First-principles data

According to DFT-r2SCAN, Ti₄SiBi₂ (I4/mcm) has a crystal density of 7.75 g cm⁻³, an E_compound − E_competing phases of -46 meV atom⁻¹, an atomization energy per atom of 4.50 eV atom⁻¹ and a Fermi-level density of states of 0.94 per eV per atom.

According to DD-r²SCANH with spin-orbit coupling, CuCdScS3 (R3m) has a calculated energy band gap of 1.90 eV.